[DFT (r2SCAN)] W2AlSi3 in P4mm: average volume per atom = 14 Å³/atom
[DFT (r2SCAN)] MoNi6Ga in P4/mmm: average volume per atom = 11 Å³/atom
[r2SCAN+rVV10] Sr3La2PuTe6 in C2/m: average volume per atom = 35 Å³/atom
[DFT (r2SCAN)] Mg3Pd5 in Pbam: average volume per atom = 15 Å³/atom
[DFT (r2SCAN)] Ti2PdPtCu2Al2 in P-4m2: average volume per atom = 14 Å³/atom
[DFT (r2SCAN)] ScCoIr in Imma: average volume per atom = 15 Å³/atom
[r2SCAN+rVV10] C36H36N2O3Zn in C2: average volume per atom = 9 Å³/atom
[DFT (r2SCAN)] Ti4CrPd3 in P4/mmm: average volume per atom = 15 Å³/atom
[DFT (r2SCAN)] ZnVTeO6 in C2/c: average volume per atom = 11 Å³/atom
[DFT (r2SCAN)] Ba5Ga5Bi in P-6m2: average volume per atom = 31 Å³/atom
[DFT (r2SCAN)] CaPtSn2 in P2_1/m: average volume per atom = 25 Å³/atom
[r2SCAN+rVV10] RbSnGeTe3 in Cmcm: average volume per atom = 36 Å³/atom
[r2SCAN+rVV10] V5S8 in P312: average volume per atom = 16 Å³/atom
[DFT (r2SCAN)] Cu4TiTe4 in I-42m: average volume per atom = 24 Å³/atom
[r2SCAN+U] Tl3CdNi2F9 in P-3m1: average volume per atom = 15 Å³/atom
[DFT (r2SCAN)] NaZr2V3O12 in R-3c: average volume per atom = 16 Å³/atom
[DFT (r2SCAN)] ScNi2P2 in P-3m1: average volume per atom = 14 Å³/atom
[DFT (r2SCAN)] BaPt6Si4 in P1: average volume per atom = 19 Å³/atom
[DFT (r2SCAN)] FeRu6Al5 in Immm: average volume per atom = 13 Å³/atom
[DFT (r2SCAN)] Ca4AuSnN2 in Amm2: average volume per atom = 21 Å³/atom
[DFT (r2SCAN)] Zr2MnIr in P4/mmm: average volume per atom = 18 Å³/atom
[r2SCAN+rVV10] Rb4AgCl7 in C2/m: average volume per atom = 32 Å³/atom
[DFT (r2SCAN)] MgRhCuGa in F-43m: average volume per atom = 14 Å³/atom
[DFT (r2SCAN)] Ta3W in R-3m: average volume per atom = 17 Å³/atom
[DFT (r2SCAN)] WCo5Al4 in P4/mmm: average volume per atom = 12 Å³/atom
[DFT (r2SCAN)] SrPtGeO6 in P-31c: average volume per atom = 14 Å³/atom
[DFT (r2SCAN)] V2Rh9Ir in P4/mmm: average volume per atom = 14 Å³/atom
[DFT (r2SCAN)] VCrFeGe in F-43m: average volume per atom = 12 Å³/atom
[r2SCAN+rVV10] Y3Bi2Se in P-3m1: average volume per atom = 29 Å³/atom
[DFT (r2SCAN)] Co2SnAs in P2_1/c: average volume per atom = 15 Å³/atom
[DFT (r2SCAN)] Ba8PdAu2N in Cmmm: average volume per atom = 43 Å³/atom
[DFT (r2SCAN)] Ag3PtF7 in Cm: average volume per atom = 14 Å³/atom